CuZnP (space group F-43m) was studied in PET-OMat-S (machine-learned potential), where its bulk modulus equals 89 GPa.
Within PBEsol, CsCl-type RuSi (space group Pm-3m) is found to have a bulk modulus of 280 GPa.
AgNi (space group P-3m1) was studied in PET-OMat-S (machine-learned potential), where its bulk modulus equals 125 GPa.
AgCu2Ni (space group P4/mmm) was studied in LDA, where its bulk modulus equals 185 GPa.